Computed values

Calculations on CuAgAs2S2 (space group Pmc21) (1 + 1 superlattice) with HSE06 (remark: doubtful: it includes the strain energy of another functional's geometry) yield a formation energy of -0.2 eV/atom. With PBEsol, we obtain for W₂Pd₄CdAu (space group #166) (1 + 1 superlattice) a density of states within about 0.4 eV of the Fermi level of 0.736 states/eV per atom. Calculations on Co₄LiGaGe₂ (space group #123) (1 + 1 superlattice) with PBEsol yield a density of states within about 0.4 eV of the Fermi level of 0.604 states/eV per atom. Calculations on PbSn₂S₂Se (space group #36) with r²SCAN yield a lattice constant a of 17.91 Å, a lattice constant b of 6.159 Å, a lattice constant c of 6.080 Å, a density of 5.819 g/cm³, a mean distance to the nearest neighbour of 2.738 Å and a mean distance from Se to its 6 nearest neighbours of 3.036 Å. Calculations on L12 Pt3Sn (space group Pm-3m) with LAK yield a density of states within about 0.4 eV of the Fermi level of 0.328 states/eV per atom. Calculations on WBC (space group P2/m) (1 + 1 superlattice) with PBEsol yield a volume of 9 Å³/atom. With SevenNet-l3i5 (machine-learned potential), we obtain for HfTiIr₂ (space group #47) (3 + 3 superlattice) a formation energy of -0.9 eV/atom. Calculations on MnIr₂Co (space group #123) with HSE06 (remark: doubtful: it includes the strain energy of another functional's geometry) yield a formation energy of 0.0 eV/atom. With PBEsol, we obtain for RhAuCd₂In₂ (space group #99) (1 + 1 superlattice) a density of states within about 0.4 eV of the Fermi level of 0.481 states/eV per atom, a shear modulus (Hill average) of 16.35 GPa, a Young's modulus (Hill average) of 46.13 GPa, a highest zone-centre vibration of the computed cell of 190.6 cm⁻¹, a Poisson's ratio (Hill average) of 0.411 and a longitudinal speed of sound in a polycrystal of 3.348 km/s. Calculations on Sn₂SeS (space group #6) (3 + 3 superlattice) with rev-vdW-DF2 yield a calculated band gap of 0.4 eV. With HSE06, we obtain for Ti₂GaC MAX phase (remark: doubtful: it includes the strain energy of another functional's geometry) a formation energy of -0.9 eV/atom. With PBEsol, we obtain for KRbBr2F2 (space group Cmmm) (1 + 1 superlattice) a hole mass (harmonic mean over directions) of 2.123 m_e.